Calculated properties

Q: What does DFT (r2SCAN) give for an In atom (bonded to 5 O; to 6 O without the defect; 3.46 Å from the defect) at interstitial H (charge -1; as H on metal; nearest metals Zn at 1.7 Å, Zn at 1.7 Å, Ga at 2.2 Å, In at 2.8 Å and In at 3.0 Å) in non-crystalline InGaZnO4 (remark: such values missed their lab check, which had only other elements; a learned potential made the glass; usually not the lowest form at this charge)?
A: The ¹¹⁵In quadrupolar coupling constant C_Q is 255 MHz and the asymmetry parameter η of the electric field gradient tensor is 0.39.